V₃Ru₅ (100) in Pbam, d_slab = 10.4 Å
functional: vdW-DF-C09
density of states N(E) averaged over approximately EF ± 0.2 eV: 0.776 states/eV per atom

Pt₅Se₉Te in P1, Bi atom occupying a Pt lattice site (site 5 of 5), 1-in-10 replacement
functional: HSE06
density of states N(E) averaged over approximately EF ± 0.4 eV: 0.141 states/eV per atom

La₂WN₄ in Fddd
functional: PBEsol
average volume per atom: 16.6 Å³/atom

TiFe2Si in Fm-3m, (110) surface, 8.0 Å film
functional: r²SCAN
nearest-neighbor distance averaged over all atoms: 2.395 angstrom
vertical distance between the film's topmost and bottommost nuclei: 6.151 angstrom
minimum interatomic distance: 2.348 angstrom

RuNi₆Zn in P4/mmm, neutral vacancy on the Zn sublattice, 32-atom supercell, referenced to the pure elements
functional: PBEsol
remark: doubtful: the cells may be in different spin or electronic states, so their differences needn't come from the stated change
defect formation enthalpy ΔHf: 2.37 eV

ScIrRh₆ in Fm3̄m, neutral Ir on the Rh site, supercell size: 32 atoms
functional: HSE06
density of states N(E) averaged over approximately EF ± 0.4 eV: 0.619 states/eV per atom

Sr2Pt3AuSi4 in P-4m2, Ga substituting for Au, 1 in 4
functional: r2SCAN+rVV10
density of states N(E) averaged over approximately EF ± 0.4 eV: 0.379 states/eV per atom

2H-WSe₂, Fe atom occupying a W lattice site, 1-in-8 replacement
functional: r2SCAN+rVV10
energy of substitution: 2.32 eV